We ran r²SCAN on Y_Te in paratellurite (tellurium dioxide) and found that its nearest-neighbour distance dNN of Y (neighbour: O), charge +1 is 2.21 Å and its Y off-site displacement, q = +1 is 0.62 Å.